Calculations on Ge5La8Sn (space group I-4) with vdW-DF2 yield a density of states within about 0.4 eV of the Fermi level of 0.584 states/eV per atom. With PBEsol, we obtain for copper replacing aluminum (Cu_Al) in Al3Fe2Si (space group Fd-3m) (1-in-12 replacement) a density of states within about 0.4 eV of the Fermi level of 0.592 states/eV per atom.